Computed values

compound & symmetry & system & method & remark & surface energy σ [J m⁻²] \\
\hline
(100) Al2 Ca1 Se4 surface & I422, no. 97 & thickness t = 3.7 Å & r²SCAN & - & 0.2 \\
(0001) Al1 Cu1 W1 surface & P3112, no. 151 & thickness t = 4.2 Å & LDA & doubtful: it includes the strain energy of another functional's geometry & 2.1 \\
(010) Cd1 Cu1 Ga1 S3 surface & Cm, no. 8 & thickness t = 3.8 Å & GGA-PBEsol & - & 0.4 \\
MgCd2SSe2 & Immm & (001) surface, 11.7 Å film & GGA-PBEsol & - & 0.5 \\
(100) Ag1 Ba1 Te3 V1 surface & P21/m, no. 11 & thickness t = 7.8 Å & GGA-PBEsol & - & 0.5 \\
(110) Cr1 Mo1 V2 surface & Fm-3m, no. 225 & thickness t = 8.4 Å & HSE06 & doubtful: it includes the strain energy of another functional's geometry & 3.0 \\
(100) As1 Y1 Zr1 surface & I4/mmm, no. 139 & thickness t = 8.1 Å & HSE06 & doubtful: it includes the strain energy of another functional's geometry & 1.5 \\
(11-20) Au1 C2 Cr4 Ga1 surface & P-6m2, no. 187 & thickness t = 7.1 Å & r²SCAN & doubtful & 1.5 \\
(010) Ag5 Cu4 surface & Fmm2, no. 42 & thickness t = 5.9 Å & GGA-PBEsol & - & 1.2 \\
(100) Ag1 Cu7 surface & I4/mmm, no. 139 & thickness t = 3.7 Å & GGA-PBEsol & - & 1.7 \\
(110) Au4 Hf1 Mg3 surface & P4/mmm, no. 123 & thickness t = 4.6 Å & r2SCAN+SOC & doubtful: it includes the strain energy of another functional's geometry & 1.1 \\
(101) Ga1 Mg4 Sn5 surface & P4/mmm, no. 123 & thickness t = 9.9 Å & HSE06 & doubtful: it includes the strain energy of another functional's geometry & 0.5 \\
(001) rutile vanadium dioxide surface & - & thickness t = 7.0 Å & LDA & doubtful: it includes the strain energy of another functional's geometry & 1.7 \\
(11-20) Ag2 Au1 Pt1 surface & R-3m, no. 166 & thickness t = 4.2 Å & GGA-PBEsol & - & 1.5 \\
(110) Mg5 Ni1 Pd4 surface & P4/mmm, no. 123 & thickness t = 8.5 Å & r²SCAN & - & 1.3 \\
(100) Al3 Pd1 surface & Pnma, no. 62 & thickness t = 16.8 Å & PET-OMAD-S (machine-learned potential) & - & 1.5 \\